First-principles data

compound & symmetry & case & method & electron affinity (EA) [eV] & experimental value \\
\hline
Cu3TaTe3Se & R3m & (11-20) surface, ending in Te over half a plane of Cu and CuTaTeSe, from the bulk band edges & r2SCAN+rVV10 & 3.37 & - \\
silver gallium aluminum selenide Ag3Ga2AlSe6 & I-4 & (105) surface plane, terminated by Ag over Se, Ag, GaSe, Se, GaSe, Ag, Se, Ag and AlSe, from the bulk band edges & DFT-HSE06 & 4.37 & - \\
CuSe2O5 (copper(II) diselenite) & C2/c & (100) surface plane, terminated by Se over 2 O, from the bulk band edges & r2SCAN+rVV10 & 4.34 & - \\
LiHSO4 (lithium bisulfate) & P2_1/c & (010) surface plane, terminated by Li (out of LiO) over O (out of LiO) and O, from the bulk band edges & r2SCAN+rVV10 & 1.00 & - \\
copper scandium oxide Cu2ScO4 & C2/c & (110) surface plane, terminated by a half-occupied layer of Cu over ScO, from the bulk band edges & DFT-r2SCAN & 5.74 & - \\
c-zirconium oxide & - & (211) surface plane, terminated by O (out of ZrO2) over ZrO (out of ZrO2) and ZrO2, from the bulk band edges & DFT-HSE06 & 3.68 & ZrO2 (phase not stated): electron affinity 2.07 eV \\
SnF4 (tin tetrafluoride) & I4_1/amd & (112) surface plane, terminated by F over F and Sn, from the bulk band edges & DFT-HSE06 & 6.34 & - \\
CuNbF6 & Fm-3m & (111) surface, ending in half a plane of Cu over 3 F, from the bulk band edges & DFT-r2SCAN & 4.26 & - \\